Computed values

r²SCAN+rVV10 predicts that the clean Ir(111) surface after uptake of 11.8 S atoms/nm² (0.76 nm^2 surface supercell) (remark: a rebuilt layer, which a real surface needn't reach; from a provisional projection) has a mean ICOHP of the intact back bonds to Ir before the modification (surface Ir bonded to 1 S of the added atoms) of -1.50 eV and a mean ICOHP of the intact back bonds to Ir after the modification (surface Ir bonded to 1 S of the added atoms) of -1.42 eV.